Calculated properties

1. orthorhombic BiLi2K (Pmmn): r²SCAN+rVV10 me* along b 0.16 mₑ, a-axis electron effective mass 0.17 mₑ, electron effective mass along the c axis 0.22 mₑ
2. tetragonal BaCs2I2Cl2 (I4/mmm): r²SCAN+rVV10 electron eff. mass (ab plane) 0.37 mₑ, electron effective mass along the c axis 0.40 mₑ
3. orthorhombic VLaCa2N4 (Pmn21): r²SCAN electron effective mass along the c axis 0.85 mₑ, me* along b 1.5 mₑ, a-axis electron effective mass 1.9 mₑ
4. K3Ca2SbO6 (C2/m): r²SCAN a-axis electron effective mass 0.44 mₑ, me* along b 0.47 mₑ, effective electron mass along c* 0.49 mₑ
5. monoclinic PuMgCa2O6 (P21/c): r²SCAN effective mass mn* for electrons 10° away from the a axis 9.8 mₑ, effective electron mass at 10° to the ab-plane normal 13 mₑ, me* along b 16 mₑ
6. rhombohedral NpMnZn2O6 (R-3): r²SCAN+U electron eff. mass (ab plane) 3.6 mₑ, electron effective mass along the c axis 2.6 mₑ
7. monoclinic ZnCd2PbF8 (P2/m): r²SCAN a-axis electron effective mass 0.74 mₑ, me* along b 0.76 mₑ, electron effective mass along the c axis 1.8 mₑ
8. Pb4Bi2S7 (R-3m): r²SCAN+rVV10 electron eff. mass (ab plane) 0.21 mₑ
9. trigonal PrCsGeI6 (P312): r²SCAN+rVV10 electron eff. mass (ab plane) 1.8 mₑ, electron effective mass along the c axis 6.3 mₑ
10. monoclinic MgAlO5P (P21/c): r²SCAN effective mass mn* for electrons 43° away from the a axis 0.49 mₑ, me* along b 0.49 mₑ, effective electron mass at 43° to the ab-plane normal 0.50 mₑ
11. orthorhombic PbLiNaBr4 (Imma): r²SCAN+rVV10 me* along b 0.44 mₑ, a-axis electron effective mass 0.61 mₑ, electron effective mass along the c axis 1.1 mₑ
12. orthorhombic AcP3N6 (Ibam): r²SCAN electron effective mass along the c axis 0.54 mₑ, a-axis electron effective mass 0.82 mₑ, me* along b 1.0 mₑ
13. monoclinic PuZnNaO5 (C2/c): r²SCAN conduction-band effective mass at 8° from [101] 1.6 mₑ, me* along b 4.7 mₑ, me* along [10−1] 8.3 mₑ
14. monoclinic C3H5ClCu2N4S (C2/c): r²SCAN+rVV10 me* (9° from [001]) 14 mₑ, effective mass of electrons at an angle of 9° to the normal of the (100) plane 23 mₑ, me* along b 31 mₑ
15. Sr3Ga2As4 (C2/c): r²SCAN+rVV10 me* along b 0.25 mₑ, me* (15° from [001]) 0.52 mₑ, effective mass of electrons at an angle of 15° to the normal of the (100) plane 0.62 mₑ
16. Tl2PbAuBr6 (P-1): r²SCAN+rVV10 me* along [1−10] 0.52 mₑ, conduction-band effective mass at 5° from [110] 2.2 mₑ